DFT results

| compound | space group | system | functional | remark | electron effective mass [electron masses] |
|---|---|---|---|---|---|
| InAg7O4 | P2/m | - | DFT-PBE | doubtful: the gap is so narrow that the bands may be inverted | 0.78 |
| Pb2LiCsCl6 | No. 123 | at 3 gigapascals | DFT (LDA) | - | 0.35 |
| GeC3O8 | No. 5 | - | DFT-PBEsol | - | 0.87 |
| CdMgTe2 | No. 156 | - | GLLB-SC | - | 0.14 |